Compound; Space group; System; Functional; Bulk resistivity at room temperature [μΩ cm]; experimental value
Nb4C3; I4/mmm; -; r2SCAN meta-GGA; 51; -
Pd3Cu; Pmm2; -; DFT (PBEsol); 17; -
MgLa2Al7; P-4m2; -; r2SCAN meta-GGA; 39; -
HfTaB4; P6/mmm; -; DFT (PBEsol); 6; -
BaPd2P4; I4/mmm; same cell size and shape as BaNi2P4; DFT (PBEsol); 31; -
Zr6PdSb; Pm-3; -; r2SCAN meta-GGA; 66; -
BaPtSn3; I4mm; -; r2SCAN meta-GGA; 22; -
LaCu2GeSi; I4mm; -; DFT (PBEsol); 13; -
RuNi2Cu; P-6m2; uniaxial strain ε = -0.75% along [1-100]; r2SCAN meta-GGA; 10; -
NiAsS; Pmn21; -; DFT (PBEsol); 24; -
IrPtSi2; Pmc21; -; DFT (PBEsol); 24; -
Mo2CuB2; Immm; -; DFT (PBEsol); 17; -
Mo (molybdenum); -; -; DFT (PBEsol); 5; resistivity 5.3 μΩ cm (295 K, bulk pure metal)
Ta3Ni; Pm-3n; -; DFT (PBEsol); 66; -
BaMgIn3; I4mm; -; DFT (PBEsol); 30; -
Mo2W5; R-3m; -; r2SCAN meta-GGA; 6; -
Pt3Cu5; R-3m; -; DFT (PBEsol); 8; -
SrLuZn2Ga2; P-3m1; -; DFT (PBEsol); 23; -
TaW3CN3; Pmm2; -; DFT (PBEsol); 24; -
Sc2ZnIn; Fm-3m; -; r2SCAN meta-GGA; 29; -
Mg6CuZn; I4/mmm; -; r2SCAN meta-GGA; 6; -
Nb3Ag2; I4/mmm; -; r2SCAN meta-GGA; 26; -
delta′-niobium(III) nitride; -; uniaxial strain ε = +0.8% along [0001]; DFT (PBEsol); 16; unstrained NbN (phase not stated): resistivity 58 μΩ cm
MgRuZn; Imma; -; DFT (PBEsol); 15; -